First-principles data

[PET-MAD-S 1.6 (machine-learned potential)] CsLaSi4 (C222_1, orthorhombic): E_f = -0.2 eV atom⁻¹